Simulation summary

Q: What does DFT (r2SCAN) give for the (10-10) surface plane of Sc2HfB6 (P6/mmm, no. 191) (9.4-Å-thick slab)?
A: The mean density of states in a window of roughly ±0.2 eV centred on E_F is 0.277 states/eV per atom.